DFT results

Ga6MgZn6 in Immm, orthorhombic was studied in r2SCAN, where its formation energy per atom equals 0.06 eV atom⁻¹.
N8Pm5Sm3 in R-3m, rhombohedral was studied in r2SCAN, where its formation energy per atom equals -1.70 eV atom⁻¹.
Within r2SCAN, AuIn2Mg in Cmcm, orthorhombic is found to have a formation energy per atom of -0.29 eV atom⁻¹.
Within r2SCAN+U+rVV10, K2MnSnCl6 in P-1 is found to have a formation energy per atom of -1.72 eV atom⁻¹.
Mo2NbW5 in I4/mmm, tetragonal was studied in r2SCAN, where its formation energy per atom equals -0.03 eV atom⁻¹.
Within r2SCAN, H5NdOs in Cmcm, orthorhombic is found to have a formation energy per atom of -0.49 eV atom⁻¹.
Within r2SCAN+U, Br8In2NpSr in P2/m, monoclinic is found to have a formation energy per atom of -1.50 eV atom⁻¹.
Within r2SCAN, Ge2N2O in Cc, monoclinic is found to have a formation energy per atom of -0.62 eV atom⁻¹.
AgInPdTi in F-43m, cubic was studied in r2SCAN, where its formation energy per atom equals -0.33 eV atom⁻¹.
BRh6Zn2 in Fm-3m, cubic was studied in r2SCAN, where its formation energy per atom equals -0.25 eV atom⁻¹.
Within r2SCAN, Ga3In2La3O12 in Ia-3d, cubic is found to have a formation energy per atom of -2.71 eV atom⁻¹.
SrMg2Bi2 in P-3m1 was studied in r2SCAN+rVV10, where its formation energy per atom equals -0.75 eV atom⁻¹.
Within r2SCAN, Sr2Pd4SnSb3 in P-4m2 is found to have a formation energy per atom of -0.82 eV atom⁻¹.
MgPtSi in Pnma, orthorhombic was studied in r2SCAN, where its formation energy per atom equals -0.77 eV atom⁻¹.
CRu2Y2Zn2 in C2/m, monoclinic was studied in r2SCAN, where its formation energy per atom equals -0.41 eV atom⁻¹.
BaInRuZn2 in P4/mmm, tetragonal was studied in r2SCAN, where its formation energy per atom equals -0.24 eV atom⁻¹.
Within r2SCAN, Ga2Ni2Y in I4/mmm, tetragonal is found to have a formation energy per atom of -0.56 eV atom⁻¹.
Within r2SCAN+U, O5PuRb4 in I4/m, tetragonal is found to have a formation energy per atom of -2.13 eV atom⁻¹.
O19P2W5 in P21, monoclinic was studied in r2SCAN+U, where its formation energy per atom equals -2.28 eV atom⁻¹.
LiNpSn2Cl8 in P-1 was studied in r2SCAN+rVV10, where its formation energy per atom equals -1.72 eV atom⁻¹.
Within r2SCAN+rVV10, BiCeS4Tl2 in P2/m, monoclinic is found to have a formation energy per atom of -1.09 eV atom⁻¹.
Within r2SCAN+rVV10, Sr6AsP3 in P21/c is found to have a formation energy per atom of -1.23 eV atom⁻¹.
Ga2HfNi4Zr in P-6m2, hexagonal was studied in r2SCAN, where its formation energy per atom equals -0.61 eV atom⁻¹.
Within r2SCAN, InPd12Sb3 in P4/mmm, tetragonal is found to have a formation energy per atom of -0.41 eV atom⁻¹.
Within r2SCAN, MoN4Rb2W in I-4, tetragonal is found to have a formation energy per atom of -0.56 eV atom⁻¹.
AgBr6Cs2Lu in Fm-3m, cubic was studied in r2SCAN+rVV10, where its formation energy per atom equals -1.80 eV atom⁻¹.
Na4Rb2Sn2Zn in C2/m, monoclinic was studied in r2SCAN, where its formation energy per atom equals -0.14 eV atom⁻¹.
Within r2SCAN, B4Co4Sr in P42/n, tetragonal is found to have a formation energy per atom of -0.25 eV atom⁻¹.
InMn3Ni12 in P4/mmm, tetragonal was studied in r2SCAN, where its formation energy per atom equals -0.16 eV atom⁻¹.
CuKPuS2Te in P21/m, monoclinic was studied in r2SCAN+rVV10, where its formation energy per atom equals -1.33 eV atom⁻¹.
Within r2SCAN+rVV10, LiNp2Rb2Se6 in C2/m, monoclinic is found to have a formation energy per atom of -1.46 eV atom⁻¹.
RhSiZr4 in P4/mcc, tetragonal was studied in r2SCAN, where its formation energy per atom equals -0.67 eV atom⁻¹.